Calculations on an O vacancy occupied by a single H atom in amorphous In-Ga-Zn-O (In:Ga:Zn = 3:2:1) (mean over sites, Fermi level at the conduction band minimum, against ½O2 and ½H2) with hybrid DFT (HSE06) (remark: a learned potential made the glass; not checked against measurements) yield a formation energy (charge +1) of 3.06 eV.
With optB88-vdW//rev-vdW-DF2, we obtain for SiH<sub>2</sub>N(C(CH<sub>3</sub>)(NCH<sub>3</sub>))(CH<sub>3</sub>)* on NiSi<sub>2</sub>(111) (Si-terminated) (remark: the same calculation in rev-vdW-DF2 missed its lab check) a formation energy (against CH4(g), NH3(g), SiH4(g) and H2(g)) of 2.52 eV.
Calculations on nitrogen substituting for oxygen in amorphous indium gallium zinc oxide (In:Ga:Zn = 3:1:1) (at an O site originally bonded to Zn at 2.07 Å, In at 2.12 Å, In at 2.16 Å, In at 2.22 Å, Fermi level at the conduction band minimum, against ½N2 and ½O2) with hybrid DFT (HSE06) (remark: a learned potential made the glass; not checked against measurements, and a related check on crystals missed; one site in one model) yield a formation energy (charge +1) of 5.63 eV and a formation energy (charge -1) of 3.98 eV.
Calculations on the CHCHCHCC adsorbate on Cu(111) with r²SCAN+rVV10//rev-vdW-DF2 (remark: the same calculation in rev-vdW-DF2 missed its lab check) yield a formation energy (against CH4(g) and H2(g)) of 8.32 eV.